r²SCAN+D3(BJ) gives trigonal Ga2TeS (P-3m1, no. 164) (P-3m1 atomic arrangement with 17% mixed pairs) a volume of 25.8 Å³/atom.